Calculated properties

## B2 Os3 Y1 (space group P6/mmm)
MACE-MPA-0 (machine-learned potential) results
energy of formation: -0.3 eV/atom

## cubic GeTe (space group Fm-3m)
PBEsol0 results
remark: doubtful
theoretical band gap: 1.0 eV
measured: GeTe (R3m): optical gap 0.5 eV

## F2 Mn1 S6 (space group C2/m), biaxial ε∥ = -2.4%, (010) plane
r²SCAN+rVV10 results
largest spin moment on one atom: 4.536 μB
energy relative to the unstrained cell: 6.912 meV/atom
mean in-plane stress, positive in tension: -2.429 GPa

## cubic perovskite RbCaH3, biaxial ε∥ = +2.4%, (001) plane
DFT (LDA) results
remark: doubtful
hole mass (harmonic mean over directions): 1.562 m_e

## Xe (space group P6_3/mmc), at 4.5 GPa
rVV10 results
mean electron mass: 0.28 m_e

## Li1 Mg1 Rb1 Te2 (space group I-4m2)
TM results
theoretical band gap: 2.5 eV

## As1 Hf2 Sc1 (space group Cmcm)
OFR2 results
density of states within about 0.2 eV of the Fermi level: 0.879 states/eV per atom

## TaMnIr2 (space group P4/mmm), spins 120° spiral
BLYP results
remark: doubtful
net moment: 0.0 μB/atom